When C2H2KN9 (space group P2_1/c, #14) is calculated with r2SCAN+rVV10, the mean net atomic charge of K from Bader analysis is 0.87 e, the mean net atomic charge of C from Bader analysis is 1.61 e, the mean net atomic charge of N from Bader analysis is -0.57 e and the mean net atomic charge of H from Bader analysis is 0.51 e.
When ordered Ba0.75Sr0.25Ag (space group Pmm2, #25) is calculated with r²SCAN, the 11 component of the elastic stiffness tensor in Voigt notation is 37.1 GPa, the 12 component of the elastic stiffness tensor in Voigt notation is 20.4 GPa, the 13 component of the elastic stiffness tensor in Voigt notation is 16.0 GPa, the 22 component of the elastic stiffness tensor in Voigt notation is 41.2 GPa, the 23 component of the elastic stiffness tensor in Voigt notation is 18.8 GPa and the 33 component of the elastic stiffness tensor in Voigt notation is 30.6 GPa.
When La2FeAuC (space group P4/mmm, #123) is calculated with r²SCAN, the imaginary dielectric function ε_2 (interband only) at 3 eV is 7.5 and the imaginary dielectric function ε_2 (interband only) at 5 eV is 7.8.
We ran r²SCAN on LuNi4B (space group P6/mmm, #191) and found that its theoretical electronic band gap is 0.00 eV.
We ran r²SCAN on Sr2RuIrSi2 (space group P-4m2, #115) and found that its unscreened plasma energy of the conduction electrons is 2.95 eV, its unscreened plasma energy (minimum over polarisation directions) is 2.83 eV, its lowest-energy plasmon is 12.13 eV, its solar energy absorption of an opaque layer is 56 %, its daylight transmission at 10 nm thickness is 46 % and its spectral extent of optical hyperbolicity is 0.00 eV.
We ran r²SCAN on ordered YIn0.8Al0.2 (space group P4/mmm, #123) and found that its ratio of absorption cross-section to particle volume for a small sphere suspended in water at wavelengths of 400 to 700 nm is 14 μm²/μm³ and its ratio of absorption cross-section to particle volume for a small sphere suspended in water at wavelengths of 700 to 1350 nm is 3.6 μm²/μm³.
We ran r²SCAN on Ni2CuAgN (space group P4/mmm, #123) and found that its enthalpy of formation is 0.03 eV per atom.
We ran r²SCAN on Mg3Ag3In2 (space group Pmmn, #59) and found that its ratio of absorption cross-section to particle volume for a small sphere suspended in water at wavelengths of 400 to 700 nm is 7.5 μm²/μm³ and its ratio of absorption cross-section to particle volume for a small sphere suspended in water at wavelengths of 700 to 1350 nm is 3.0 μm²/μm³.
We ran r2SCAN+rVV10 on Ba6As2NBr3 (space group C2/m) and found that its enthalpy of formation is -1.73 eV per atom.
We ran r²SCAN on Sc6CP2Se3 (space group C2/m, #12) and found that its DOS at the Fermi level is 0.36 per eV per atom.
We ran r²SCAN on SmPtAl (space group Pnma, #62) and found that its reflectance at 450 nm is 50 %, its reflectance at 550 nm is 50 %, its reflectance at 633 nm is 56 % and its reflectance at 650 nm is 57 %.
We ran r2SCAN+rVV10 on Cs3Re2OCl10 (space group I4/mmm, #139) and found that its conduction-band density-of-states effective mass is 11 m0, its effective conduction band density of states (300 K) is 8.7e+20 per cm³, its gap to the next-higher conduction band in the same spin channel is 0.71 eV, its m_h* is 4.6 m0, its valence-band density-of-states effective mass is 4.9 m0 and its valence-band effective DOS at 300 K is 2.7e+20 per cm³.
We ran r²SCAN on Pr2Pd2Cd (space group P4/mbm, #127) and found that its mean net atomic charge of Pr from Bader analysis is 1.46 e, its mean net atomic charge of Pd from Bader analysis is -1.23 e and its mean net atomic charge of Cd from Bader analysis is -0.47 e.
We ran r²SCAN on ThCo2GeC (space group Cmcm) and found that its Drude plasma energy ħΩ_p is 1.89 eV, its root-mean-square Fermi velocity is 1.88 ×10⁵ m/s, its electrical resistivity times electron MFP is 29.5 ×10⁻¹⁶ Ω m², its minimum unscreened plasma frequency is 1.69 eV, its largest principal plasma frequency is 2.23 eV and its resistivity × MFP along the best axis is 22.6 ×10⁻¹⁶ Ω m².
We ran r²SCAN on Sr3Ca2Pt2 (space group C2/m) and found that its minimum Ca–Pt interatomic distance is 2.88 Å and its minimum Sr–Pt interatomic distance is 3.16 Å.
We ran r²SCAN on Ruddlesden–Popper NaNdTiO4 (space group P4/nmm, #129) and found that its mean net atomic charge of Na from Bader analysis is 0.89 e, its mean net atomic charge of Nd from Bader analysis is 2.18 e, its mean net atomic charge of Ti from Bader analysis is 2.27 e and its mean net atomic charge of O from Bader analysis is -1.34 e.